First-principles data

Compound & Theory & Remark & Result \\
\hline
decomposition of surface-bound CH3CH2CH2 to surface-bound CH3CHCH2 and hydrogen adatom on Ru(10-15) & harmonic transition-state theory on r2SCAN+rVV10//rev-vdW-DF2 & the same calculation in rev-vdW-DF2 missed its lab check on barriers & log10 k_fwd (s⁻¹) at 200 °C 12.9; log10 k_fwd (s⁻¹) at 300 °C 12.9; log10 k_fwd (s⁻¹) at 400 °C 12.9; log10 kb (s⁻¹ per site, unit coverages) at 300 °C 6.3 \\
surface decomposition of SiHF3* to SiHF2* + F* on the Si termination of TaSi2(10-12) & harmonic transition-state theory on RPBE//rev-vdW-DF2 & a lower path, on which other bonds change too, may exist & log10 k_fwd (s⁻¹) at 200 °C 0.5; log10 k_fwd (s⁻¹) at 300 °C 2.4; log10 k_fwd (s⁻¹) at 400 °C 3.7; log10 kb (s⁻¹ per site, unit coverages) at 300 °C 4.6; base-10 logarithm of the reactive sticking coefficient at 300 °C -13.6 \\
the reaction SiHF* → SiH* + F* on Si-terminated hexagonal MoSi2(10-11) & harmonic transition-state theory on RPBE//rev-vdW-DF2 & - & log10 k_fwd (s⁻¹) at 200 °C 8.0; log10 k_fwd (s⁻¹) at 300 °C 8.7; log10 k_fwd (s⁻¹) at 400 °C 9.2; log10 kb (s⁻¹ per site, unit coverages) at 300 °C 7.3 \\
the reaction ScCl* → Sc* + Cl* on Sc/Si-terminated ScSi(010) (axes c < a < b) & harmonic transition-state theory on rev-vdW-DF2 & this method missed its lab check on barriers; the program warned about an electronic state & log10 k_fwd (s⁻¹) at 200 °C 4.8; log10 k_fwd (s⁻¹) at 300 °C 6.1; log10 k_fwd (s⁻¹) at 400 °C 7.1; log10 kb (s⁻¹ per site, unit coverages) at 300 °C 11.2 \\